Calculated properties

Crystal	Symmetry	System	Method	Result
Li3Pr2Mg5Bi6	R3m	-	r2SCAN	energy of formation -0.6 eV/atom
Li$_2$CuMn$_3$O$_8$	C2/m, #12	-	r2SCAN+U	net moment 0.6 μB/atom
TiFeAs	P$\bar{6}$2m, #189	-	r2SCAN	net moment 0.0 μB/atom
YHSe	P-6m2	-	HSE06	calculated least direct gap 2.73 eV
FeV3O6	R3	double counting: fixed, kelvin: 600	PBEsol+DMFT at 600 K with a fixed double counting	magnetic ions' share of the states at the poorer edge of the gap by DMFT, taken as 0 if there is no gap or a wide band sets it 0.0 %
KLi2SrH6	Fm-3m	-	r2SCAN	calculated band gap 0.0 eV
NiZnGe	Cmce, #64	-	r2SCAN	density 7.56 g/cm³; energy above competing phases 153 meV/atom; cohesive energy 3.39 eV/atom; states at Fermi level 0.48 per eV per atom
CrVO5	P4/n	-	constrained RPA (on PBEsol's bands without spin)	repulsion U in the frontier d bands by constrained RPA 2.0 eV; ratio U/W of the frontier d bands by constrained RPA 1.86; ratio of the cost of moving an electron between two ions to its orbitals' spread by hopping 2.04